As measured, ZnSiAs2 (I-42d) has a smallest direct gap of 2.12 eV (chalcopyrite, 300 K, A transition, pseudodirect material).
Q: What does PBEsol+D3(BJ) give for chalcopyrite ZnSiAs2 (I-42d, no. 122)?
A: The theoretical smallest direct gap is 1.075 eV.

Experiment gives unstrained GaS (P63/mmc) a smallest direct gap of 2.8 eV (298 K, approximate one-photon absorption edge).
Q: What does vdW-DF-C09 give for β-GaS (under uniaxial strain of +0.75% in the [0001] direction)?
A: The theoretical smallest direct gap is 1.551 eV.

Q: What does PBEsol give for InAlPAs (Pmm2)?
A: The theoretical smallest direct gap is 1.028 eV.

Experiment gives unstrained PtS (P42/mmc) an optical gap of 0.8 eV (300 K, direct).
Q: What does PBEsol give for tetragonal PtS (-1.5% (100) biaxial strain)?
A: The theoretical smallest direct gap is 0.553 eV.